C interstitial near the 4H-SiC(112̄0)/nitrided SiO₂ interface, 0.9 Å into amorphous SiO₂ from interface 2, bonded to 1 N at charge +2 and to 1 H + 1 O + 2 Si at charge -2 | hybrid DFT (HSE06) (remark: one site in one model; one charge is only metastable; includes a wider rearrangement of the stack; the defect moves or rebonds away from this site; this method missed its lab check; includes rebonding) | vertical (-2 → -1) level relative to the valence band maximum of 4H-SiC: 1.59 eV | E_relax after vertical transition (-2 → -1): 2.04 eV | mass-weighted atomic displacement on charge capture or emission, ΔQ (-1/-2): 6.3 amu^½ Å
interstitial C near the interface of Al2O3 on 4H-SiC(0001), 3.6 Å into the 4H-SiC from interface 2, the C face, (000-1), of 4H-SiC against Al2O3, bonded to 1 C + 3 Si at charge +2, bonded to 1 C + 3 Si at charge -2 | hybrid DFT (HSE06) (remark: one site in one model; not converged with the cell's size; this method missed its lab check) | vertical (0 → -1) level relative to the valence band maximum of 4H-SiC: 2.52 eV | E_relax after vertical transition (0 → -1): 0.59 eV | vertical (-1 → 0) level relative to the valence band maximum of 4H-SiC: 1.29 eV | E_relax after vertical transition (-1 → 0): 0.64 eV | mass-weighted atomic displacement on charge capture or emission, ΔQ (0/-1): 2.0 amu^½ Å